## M'-type GdO4Ta, Mo_Ta, 25% Mo
LDA+U results
net magnetic moment of the simulation cell (spin only): 29 μB
largest atomic spin magnetic moment: 6.869 μB

## O4PuSr [R-3m], neutral V_O (10-fold site), 24-atom cell
N12 results
remark: doubtful
density of states N(E) averaged over approximately E_F ± 0.4 eV: 0.529 states/eV per atom
spin polarization near the Fermi level: 100 %

## hexagonal Co3N, B_N, 1 in 6
r2SCAN+rVV10 results
density of states N(E) averaged over approximately E_F ± 0.4 eV: 0.903 states/eV per atom
spin polarization near the Fermi level: -65.76 %
net magnetic moment of the simulation cell (spin only): 24.71 μB
largest atomic spin magnetic moment: 1.496 μB

## Tl2ZrSe3 [P21/m], (010) surface, 6.0 Å film
PET-OMAD-S (machine-learned potential) results
specific surface energy: 0.44 J/m2

## Al7CuNiPt3 [Amm2]
DFT (PBEsol) results
density of states N(E) averaged over approximately E_F ± 0.4 eV: 0.377 states/eV per atom

## CaFeMnSi2(100) surface [I-4m2], 3.8 Å film
hybrid DFT (HSE06) results
WF: 3.49 eV

## Ge2Ni2Zr(100) surface [P4/nmm], 5.7 Å film
DFT (LDA) results
remark: doubtful: it includes the strain energy of another functional's geometry
specific surface energy: 1.85 J/m2

## Sc4Mo4B3C3 [P-1]
optB86b-vdW results
computed E_g: 0.00 eV